At the PBE level, SrTaRu₂Si₂ in P4mm shows a density of states within about 0.2 eV of the Fermi level of 0.674 states/eV per atom.
At the PET-OMAD-S (machine-learned potential) level, TaMo₃N₄ in C2/m shows a shear modulus (Hill average) of 204.2 GPa and a Young's modulus (Hill average) of 508.8 GPa.
According to PBE+D3(BJ), HfPt₂Se₆ in P3̄m1 (+1% uniaxial strain along [1-100]) has a calculated band gap of 0.00 eV.
According to PBE, AuAlN₂ in R3m has a volume of 12.7 Å³ per atom.